Computed values

* Al<sub>2</sub>O<sub>3</sub> [Pbcn, No. 60], zirconium substituting for aluminum (Zr<sub>Al</sub>), 1-in-16 replacement: HSE06 calculated largest E<sub>g</sub> near the Fermi energy 5.288 eV, calculated HOMO-LUMO gap 1.712 eV, total spin moment per cell 1 μ_B, maximum atom-resolved spin moment 0.718 μ_B [expt.: undoped Al2O3 (phase not stated): band gap = 8.85 eV (perpendicular orientation)]
* (10-10)-oriented MgCd<sub>2</sub>Se<sub>3</sub> surface [P-3m1, No. 164], 10.3 Å thick film: N12-SX calculated direct band gap 1.218 eV
* Ca<sub>6</sub>AuZn<sub>5</sub> [Cmmm, No. 65]: PBEsol (remark: without LO-TO splitting) maximum zone-center phonon frequency (no LO-TO splitting) 206 cm⁻¹
* Tl2ReCl6 [Fm-3m], Cd substituting for Tl, 1 in 8: SCAN+rVV10 (remark: not the ground state; doubtful: it includes the strain energy of another functional's geometry) ΔE<sub>sub</sub> 1.67 eV